First-principles data

Within DFT (r2SCAN), a 2D slab of ReTe2 is found to have a calculated energy gap of 0.00 eV. Ag3Ni2Sr in #191 ((0001)-plane biaxial strain: -1%) was studied in DFT (PBEsol), where its a-axis length equals 5.398 Å, its c equals 4.212 Å, its ρ equals 8.259 g/cc, its mean nearest-neighbour distance equals 2.703 Å, its shortest Sr nearest-neighbour distance equals 3.116 Å and its longest Sr–X distance (X = first-shell neighbor) equals 3.423 Å. Within DFT-LDA, AuLi2 in #140 is found to have a ρ of 7.004 g/cc, a mean nearest-neighbour distance of 2.630 Å, an a-axis length of 6.113 Å, a c of 5.351 Å and a Li-site bond length averaged over the 15 nearest neighbours of 3.060 Å. Within HSE06@PBE, Rb3CsCl3I in Pm-3m (+1% uniaxial strain along [110]) is found to have a calculated energy gap of 5.37 eV. Within DFT-LDA, BeCd4Te8Zn3 in #6 is found to have an average volume per atom of 29.0 Å³/atom. Au3InSb in #10 (+1.5% [001] uniaxial strain) was studied in DFT (PBEsol), where its average volume per atom equals 21.6 Å³/atom. Within DFT-LDA, Ba2IrO4 in #139 (+1.5% [100] uniaxial strain) is found to have an average volume per atom of 14.6 Å³/atom. Within MACE-MPA-0 (machine-learned potential), CuInSn2 in #187 is found to have a Voigt–Reuss–Hill shear modulus of 11.83 GPa, a Young's modulus (Voigt–Reuss–Hill average) of 32.79 GPa, an elastic constant C11 of 62.91 GPa, an elastic constant C12 of 44.56 GPa, an elastic constant C13 of 41.13 GPa and an elastic constant C33 of 55.53 GPa. wolframite-type O4ScTa in #13 was studied in SevenNet-0 (machine-learned potential), where its E_f equals -3.24 eV/atom. Within EAM (force field), CuZr in #8 ((001)-plane biaxial strain: -0.5%) (remark: doubtful: it relaxed to a cell whose proportions differ from the given one's by over 8%) is found to have a strain-induced change in total energy of 0.734 meV/atom and a mean in-plane normal stress in the tension-positive convention of -1.270 GPa. GaAlSb2 in Pmn21 was studied in DFT (PBE) (remark: without LO-TO splitting), where its highest optical phonon frequency at Γ equals 313 1/cm. Within LDA+SOC, CoFe7 in #187 (pressurized to 4 GPa) is found to have an average volume per atom of 9.4 Å³/atom.